Computed values

With HSE06 hybrid DFT, we obtain for RbAuC2 [P42/mmc] a mass per unit volume of 4.530 g/cm3, a mean NN distance of 1.958 angstrom, a unit-cell parameter a of 5.181 angstrom and a c lattice constant of 8.369 angstrom.